DFT results

DFT (r2SCAN) predicts that the (11-20) surface of NaLi4NBr2 (R-3m) (7.6 Å film) has an ionization energy of 3.5 eV. PET-MAD-S 1.6 (machine-learned potential) gives Si substituting for Ga in La4GaSn3 (Pmm2) (1 in 4) a substitution energy E_sub of 0.0 eV. SevenNet-l3i5 (machine-learned potential) predicts that tetragonal ScMn₄P₂ (P4₂/mnm) has a heat of formation of -0.7 eV per atom. DFT (PBEsol) gives a (100)-oriented surface of monoclinic Fe₄ZnGa (C2/m) (thickness t = 10.5 Å) a calculated bandgap energy of 0.0 eV. DFT (PBEsol) predicts that monoclinic ordered In₀.₄Ga₀.₆As₀.₆Sb₀.₄ (Cm) (remark: without LO-TO splitting) has a highest optical phonon frequency at Γ of 247 cm⁻¹. r2SCAN+SOC predicts that a (101̄0)-oriented surface of hexagonal CaCuIn (P6̄2m) (thickness t = 6.4 Å) has a vacuum work function of 2.8 eV. DFT (r2SCAN) gives Cu4Mg2SiGeSe4S4 (Amm2) a cell volume per atom of 20 Å³ per atom. DFT (PBEsol) gives tetragonal CaPd₂Zn₂ (I4/mmm) an average DOS within approximately ±0.2 eV of the Fermi level of 0.324 states/eV per atom.